Calculated properties

According to r2SCAN+rVV10, Pnnm CuSe2(101) on Fm-3m CoSi2(110), fit 3 has a work of separation of 1.67 J/m², a shortest distance across of 2.28 Å and a contact potential of 0.266 eV.
According to r2SCAN+rVV10, P21/m ZrS3(001) on F-43m LiAlSi(110) has a work of separation of 0.813 J/m², a shortest distance across of 2.16 Å and an interface dipole of 1.18 eV.
According to r2SCAN+rVV10, Sr₂Ta₂O₇(010) deposited on Si(110), lattice match 2 has a work of separation of 1.23 J/m², a shortest distance across of 1.78 Å and an interface dipole of -1.38 eV.
According to r2SCAN+rVV10, GaP(100) deposited on TiP₂S₆(100) has a work of separation of 0.678 J/m², a shortest distance across of 2.14 Å and an interface dipole of 0.0459 eV.
At the r2SCAN+rVV10 level, VP(101̄0) deposited on Cu(111) shows a work of separation of 2.57 J/m², a shortest distance across of 2.20 Å and a contact potential of -0.0249 eV.
According to r2SCAN+rVV10, rhombohedral BaTiO₃(112̄0) deposited on SrNb₂O₆(010) has a work of separation of 2.07 J/m², a shortest distance across of 1.93 Å and an interface dipole of -0.0840 eV.
According to r2SCAN+rVV10, PdS₂(001) deposited on tetragonal BaTiO₃(100) has a work of separation of 0.750 J/m², a shortest distance across of 2.67 Å and an interface dipole of -0.638 eV.
According to r2SCAN+rVV10, Ag(111) deposited on ScBO₃(101̄4) (remark: this method failed a lab check: work of separation) has a work of separation of 0.617 J/m².